First-principles data

Q: What does r2SCAN meta-GGA give for ZnAlON (Pmc21)?
A: The a-axis hole effective mass is 0.39 mₑ, the hole effective mass along the c axis is 3.3 mₑ and the b-axis hole effective mass is 40 mₑ.

Q: What does r2SCAN+rVV10 give for CsLiThS3 (Cmcm, no. 63)?
A: The a-axis hole effective mass is 1.4 mₑ, the b-axis hole effective mass is 2.4 mₑ and the hole effective mass along the c axis is 2.7 mₑ.

Task: estimate the r2SCAN meta-GGA result for Cs2Sn(IO3)6 (R-3, no. 148).
Answer: hole effective mass in the ab plane 8.6 mₑ and hole effective mass along the c axis 11 mₑ

Task: estimate the r2SCAN+rVV10 result for K3Y2NpTe6 (C2/m, no. 12).
Answer: effective hole mass along a direction 5° from the a axis 0.48 mₑ, b-axis hole effective mass 0.94 mₑ and hole effective mass at 5° from the c* axis 3.0 mₑ

Q: What does r2SCAN+rVV10 give for C13H15FN2O2 (C2/c, no. 15)?
A: The hole effective mass at 9° from the c axis is 4.7 mₑ, the hole effective mass at 9 degrees from the direction perpendicular to the bc plane is 14 mₑ and the b-axis hole effective mass is 28 mₑ.

Q: What does r2SCAN+rVV10 give for C16H16O14U (P-1, no. 2)?
A: The hole effective mass at 10° from the b axis is 0.95 mₑ and the hole effective mass at 11 degrees from the direction perpendicular to the bc plane is 4.7 mₑ.

Q: What does r2SCAN+rVV10 give for C20H16N4O16Yb2 (P-1, no. 2)?
A: The b-axis hole effective mass is 2.3 mₑ and the effective hole mass along a direction 9° from the a axis is 18 mₑ.

Q: What does r2SCAN meta-GGA give for KTl2LuF6 (I4/m, no. 87)?
A: The hole effective mass in the ab plane is 9.2 mₑ and the hole effective mass along the c axis is 2.1 mₑ.

Q: What does r2SCAN+U give for FeSb3(PO4)6 (R3)?
A: The hole effective mass in the ab plane is 28 mₑ and the hole effective mass along the c axis is 17 mₑ.

Q: What does r2SCAN+U give for Sr3CoRhO6 (C2/c)?
A: The hole effective mass at 14 degrees from the direction perpendicular to the bc plane is 3.4 mₑ, the b-axis hole effective mass is 5.3 mₑ and the hole effective mass at 14° from the c axis is 8.0 mₑ.

Task: estimate the r2SCAN+rVV10 result for C4H11GaN2S2 (P21/c, no. 14).
Answer: a-axis hole effective mass 2.0 mₑ, b-axis hole effective mass 32 mₑ and effective mass of holes along c* 40 mₑ

Q: What does r2SCAN meta-GGA give for AgZnPO4 (P21)?
A: The b-axis hole effective mass is 6.7 mₑ and the hole mass along an axis tilted 23° from [10−1] is 14 mₑ.

Task: estimate the r2SCAN+rVV10 result for SrHgGeS4 (Ama2).
Answer: b-axis hole effective mass 0.38 mₑ, hole effective mass along the c axis 0.97 mₑ and a-axis hole effective mass 3.0 mₑ

Task: estimate the r2SCAN+rVV10 result for Cs4PoS (P4/mmm, no. 123).
Answer: hole effective mass in the ab plane 4.0 mₑ and hole effective mass along the c axis 2.4 mₑ

Q: What does r2SCAN+rVV10 give for C15H10ClNO4S (P-1)?
A: The hole effective mass at 18° from the b axis is 5.8 mₑ and the effective hole mass along a direction 18° from the a axis is 19 mₑ.

Task: estimate the r2SCAN meta-GGA result for Li2MgHfO4 (I-4m2, no. 119).
Answer: hole effective mass in the ab plane 1.1 mₑ

Task: estimate the r2SCAN meta-GGA result for CuCrZrS4 (P2/m, no. 10).
Answer: hole mass along an axis tilted 18° from [101] 0.26 mₑ, b-axis hole effective mass 0.90 mₑ and hole mass along an axis tilted 17° from [10−1] 2.4 mₑ

Q: What does r2SCAN+rVV10 give for NaLiHg2Cl6 (R-3, no. 148)?
A: The hole effective mass in the ab plane is 1.6 mₑ and the hole effective mass along the c axis is 18 mₑ.

Q: What does r2SCAN+U give for Li2CoF5 (C2/c, no. 15)?
A: The b-axis hole effective mass is 11 mₑ and the effective mass of holes in the [101] direction is 42 mₑ.

Task: estimate the r2SCAN+rVV10 result for CaPuI6 (R-3, no. 148).
Answer: hole effective mass in the ab plane 4.8 mₑ and hole effective mass along the c axis 1.5 mₑ

Q: What does r2SCAN+U+rVV10 give for Rb2NaTiCl6 (Immm, no. 71)?
A: The hole effective mass along the c axis is 3.0 mₑ, the a-axis hole effective mass is 4.1 mₑ and the b-axis hole effective mass is 6.6 mₑ.

Q: What does r2SCAN+U give for Ag3FeF8 (P1)?
A: The a-axis hole effective mass is 0.71 mₑ and the effective mass of holes along c* is 1.6 mₑ.

Task: estimate the r2SCAN meta-GGA result for BaBiO3 (R3, no. 146).
Answer: hole effective mass in the ab plane 3.5 mₑ and hole effective mass along the c axis 41 mₑ

Q: What does r2SCAN+rVV10 give for C5H3BrO2 (Pna21, no. 33)?
A: The hole effective mass along the c axis is 4.3 mₑ, the b-axis hole effective mass is 7.9 mₑ and the a-axis hole effective mass is 31 mₑ.

Q: What does r2SCAN+rVV10 give for SbF3 (P4/nmm)?
A: The hole effective mass in the ab plane is 0.42 mₑ and the hole effective mass along the c axis is 1.7 mₑ.

Q: What does r2SCAN meta-GGA give for Na2AuNpO6 (C2/m, no. 12)?
A: The b-axis hole effective mass is 1.4 mₑ and the hole effective mass along the c axis is 1.4 mₑ.

Task: estimate the r2SCAN+U result for Ba4Mn3ThO12 (R-3m).
Answer: hole effective mass in the ab plane 2.3 mₑ and hole effective mass along the c axis 5.5 mₑ

Q: What does r2SCAN meta-GGA give for Ba2PdF6 (Cmce, no. 64)?
A: The hole effective mass along the c axis is 11 mₑ and the b-axis hole effective mass is 11 mₑ.

Task: estimate the r2SCAN meta-GGA result for Be2Cm2GeO7 (P-421m, no. 113).
Answer: hole effective mass in the ab plane 6.6 mₑ and hole effective mass along the c axis 6.6 mₑ

Task: estimate the r2SCAN+rVV10 result for K2HoErTe4 (P2/m).
Answer: a-axis hole effective mass 0.36 mₑ, b-axis hole effective mass 0.36 mₑ and effective mass of holes along c* 2.3 mₑ

Task: estimate the r2SCAN+rVV10 result for CaAl2Te4 (I422, no. 97).
Answer: hole effective mass in the ab plane 0.50 mₑ and hole effective mass along the c axis 0.70 mₑ

Q: What does r2SCAN+rVV10 give for SrBiAlS4 (P21/m, no. 11)?
A: The b-axis hole effective mass is 0.55 mₑ, the hole effective mass at 11° from the c* axis is 1.9 mₑ and the effective hole mass along a direction 11° from the a axis is 4.3 mₑ.